Calculated properties

Within PBEsol+DMFT, substitutional Pb on the Mo site in cubic MoFe4Pt [F-43m, no. 216] (sublattice concentration 1/4) is found to have a largest long-lived d-shell local moment in the paramagnetic state of 1.713 μ_B and a maximum instantaneous local moment of a d shell of 2.331 μ_B.
Within PBEsol+DMFT, the (10-10) surface of Ti3MoAl2 [P-3m1] (3.9 Å film) is found to have a largest long-lived d-shell local moment in the paramagnetic state of 0.365 μ_B, a maximum instantaneous local moment of a d shell of 1.758 μ_B and a quasi-particle mass in units of the bare band mass of 1.252.
orthorhombic CrCo2 [Cmcm, no. 63] was studied in PBEsol+DMFT, where its largest long-lived d-shell local moment in the paramagnetic state equals 0.223 μ_B, its maximum instantaneous local moment of a d shell equals 2.026 μ_B and its quasi-particle mass in units of the bare band mass equals 1.462.
The (10-10) surface of trigonal Mo2CrRuN4 [P-3m1, no. 164] (film thickness 12.2 Å) was studied in PBEsol+DMFT, where its largest long-lived d-shell local moment in the paramagnetic state equals 1.415 μ_B, its maximum instantaneous local moment of a d shell equals 2.291 μ_B and its quasi-particle mass in units of the bare band mass equals 1.815.
Mn3Co3Ni4 [P4mm] was studied in PBEsol+DMFT, where its largest long-lived d-shell local moment in the paramagnetic state equals 2.358 μ_B and its maximum instantaneous local moment of a d shell equals 2.908 μ_B.
orthorhombic Mo2P3 [Amm2, no. 38] was studied in PBEsol+DMFT, where its largest long-lived d-shell local moment in the paramagnetic state equals 0.051 μ_B, its maximum instantaneous local moment of a d shell equals 1.729 μ_B and its quasi-particle mass in units of the bare band mass equals 1.084.
A neutral Co vacancy (11-fold site) in hexagonal CaCo6Sb4 [P-6m2, no. 187] (periodic cell with 33 atoms) was studied in PBEsol+DMFT, where its largest long-lived d-shell local moment in the paramagnetic state equals 0.463 μ_B and its maximum instantaneous local moment of a d shell equals 1.474 μ_B.
Within PBEsol+DMFT, substitutional Co on the Al site (12-fold site) in phi-Mn3Al10 (sublattice concentration 1/20) is found to have a largest long-lived d-shell local moment in the paramagnetic state of 0.697 μ_B and a maximum instantaneous local moment of a d shell of 2.052 μ_B.
Within PBEsol+DMFT, the (010) surface of BaFeN3 [C2/m] (4.4 Å film) is found to have a largest long-lived d-shell local moment in the paramagnetic state of 0.977 μ_B, a maximum instantaneous local moment of a d shell of 2.039 μ_B and a quasi-particle mass in units of the bare band mass of 2.212.
Within PBEsol+DMFT, tetragonal AgCr4MnSe8 [I-4m2, no. 119] is found to have a largest long-lived d-shell local moment in the paramagnetic state of 4.315 μ_B and a maximum instantaneous local moment of a d shell of 4.380 μ_B.
A neutral P vacancy (3-fold site) in trigonal MnPdP [P31m, no. 157] (periodic cell with 27 atoms) was studied in PBEsol+DMFT, where its largest long-lived d-shell local moment in the paramagnetic state equals 3.517 μ_B and its maximum instantaneous local moment of a d shell equals 3.664 μ_B.
Within PBEsol+DMFT, the (11-20) surface of trigonal CsInVCl6 [P312, no. 149] (film thickness 6.5 Å) (remark: not the ground state) is found to have a largest long-lived d-shell local moment in the paramagnetic state of 2.951 μ_B and a maximum instantaneous local moment of a d shell of 3.028 μ_B.